First-principles data

Calculations on r-boron nitride (R3m, #160) (under biaxial strain of -0.75% in the (0001) plane) with r2SCAN+rVV10 yield a cell parameter a of 2.483 angstrom, a c of 9.675 angstrom, a density of 2.393 g/cm^3, a mean NN distance of 1.434 angstrom, a minimum first-shell coordination distance d_min of B of 1.434 angstrom and a maximum distance from B to its first-shell neighbors of 1.434 angstrom. Measurements on unstrained BN (rhombohedral, R3m) find a = 2.504, c = 10.01 Å (hexagonal axes) and a density of 2.25 g/cm³. Calculations on Mo2InGaO8 (Imm2) with HISS yield a magnetic moment of 0.17 Bohr magnetons per atom. With PBEsol, we obtain for Zr2Ru3GeSi3 (Amm2) a V/N of 15.2 Å^3/atom. With PET-OMAD-S (machine-learned potential), we obtain for NbMo2Rh (Ama2, #40) a B_0 of 233 GPa. Calculations on Rb3ClBr2 (P-3m1, #164) (at 0.5 GPa) with r²SCAN yield a computed VBM–CBM gap of 5.05 eV. With LDA, we obtain for Ti2MoVN4 (P3m1, #156) (using the Cr2MoVN4 cell parameters) a computed VBM–CBM gap of 0.00 eV. With r2SCAN+rVV10, we obtain for Hf2SSe2Te (P3m1, #156) (remark: without LO-TO splitting) a maximum zone-center phonon frequency (no LO-TO splitting) of 296 cm⁻¹. With r2SCAN+D3(BJ), we obtain for HfTi4S4Se6 (P3m1, #156) (-2.4% uniaxial strain parallel to [1-100]) a cell parameter a of 3.472 angstrom, a c of 29.84 angstrom, a density of 5.108 g/cm^3, a mean NN distance of 2.491 angstrom, a minimum first-shell coordination distance d_min of Se of 2.525 angstrom and a maximum distance from Se to its first-shell neighbors of 2.623 angstrom.